DFT results

We ran r2SCAN+rVV10 with HSE06 band edges on antisite antimony on the copper sublattice (Sb_Cu) in chalcostibite copper antimony disulfide (remark: further charges may be stable) and found that its 0–0 transition energy for hole capture starting from charge state 0 is 0.92 eV, its Franck–Condon relaxation energy on hole trapping by the 0 charge state is 0.20 eV, its ⟨ħω⟩ (h⁺ capture, initial q = 0) is 22 meV, its S (Huang–Rhys, lower bound) for h⁺ capture at q = 0 is 9.1, its classical barrier for nonradiative hole capture in charge state 0 is 0.67 eV and its PL peak position for radiative hole capture by the 0 charge state is 0.73 eV.
We ran r²SCAN on AgZnAl2 (0001) (R-3m) (terminated by Zn over Al) and found that its vacuum work function is 4.44 eV.
We ran r2SCAN+rVV10 with HSE06 band edges on tin on the indium site (Sn_In) in AgInTeS (Cc) (in the growth regime where the defect forms most readily) and found that its ΔE_f(q = +1) with the Fermi energy at the VBM is -0.14 eV, its ΔE_f(q = 0) with the Fermi energy at the VBM is 0.88 eV and its ΔE_f(q = -1) with the Fermi energy at the VBM is 1.98 eV.
We ran r²SCAN on a neutral platinum vacancy (V_Pt) in SmMgPt (P-62m) (Wyckoff position 2d (1/3, 2/3, 0.5), Pt-rich conditions) and found that its E_form is 3.08 eV.
We ran r²SCAN on PtAg3 (110) (Pm-3m) (terminated by half a plane of PtAg over 2 Ag) and found that its outward relaxation of surface Pt atoms relative to the slab center is -0.27 Å and its outward relaxation of surface Ag atoms relative to the slab center is -0.12 Å.
When the titanium-zirconium pair (Ti_Hf–Zr_Hf) in o-hafnium oxide (Pca21) is calculated with HSE (remark: the host may rearrange around Ti_Hf(+2)), the binding energy E_b (Fermi level at the host's own trapped hole's level, isolated defects minus complex) is 0.00 eV.
We ran HSE on nickel niobate (100) (P42/mnm) (terminated by 3 O over NiNb2, from the bulk band edges) and found that its valence band maximum below the vacuum level is 8.88 eV.
We ran r²SCAN on the (001) surface of Cu2SnSeS2 (Cmc21) (ending in 2 Cu over Sn) and found that its vacuum work function is 4.45 eV.